Q: What does r²SCAN give for an O atom (bonded to 1 Ga and 2 Zn; to 1 Ga and 3 Zn without the defect; 1.57 Å from the defect) at an O vacancy holding two H (charge +2; as one H on metal and a hydroxyl; the missing O was bonded to 2 Ga and 1 Zn; nearest metals Ga at 1.9 Å, Ga at 1.9 Å, Ga at 2.9 Å, Zn at 3.0 Å and Zn at 3.3 Å) in amorphous gallium zinc oxide with an atomic Ga:Zn ratio of 1:2 (remark: such values missed their lab check; a learned potential made the glass)?
A: The ¹⁷O quadrupole coupling constant (C_Q) is 3.41 MHz and the electric field gradient asymmetry parameter is 0.40.